Calculated properties

When a freestanding (111)-oriented cubic Fm-3m ZrO2 thin film with a thickness of 5 cation layers (at -3% biaxial strain, bare, held to its symmetry) is calculated with LDA on r2SCAN+rVV10 geometries (remark: not checked against measurements), the bulk energy difference ΔE (equally strained parent crystal minus unstrained monoclinic P21/c) is 116.8 meV per cation. We ran HSE06 on r2SCAN+rVV10 geometries on an unsupported (100) nanosheet comprising 8 cationic layers of t-HfO2 (P42/nmc) (indexed on a 3.6 × 3.6 × 5.2 Å cell, at +1.5% biaxial strain, bare) (remark: not checked against measurements) and found that its bulk energy difference ΔE (equally strained parent crystal minus unstrained monoclinic P21/c) is 165.1 meV per cation. We ran PBEsol on r2SCAN+rVV10 geometries on a free-standing (101) film of 8 cation layers cut from polar orthorhombic (Pca21) Hf0.5Zr0.5O2 (polar axis c, Hf and Zr in alternate planes, at -3% biaxial strain, bare, faces named by its polarization as cut) (remark: not checked against measurements) and found that its bulk energy difference ΔE (equally strained parent crystal minus unstrained monoclinic P21/c) is 124.4 meV per cation.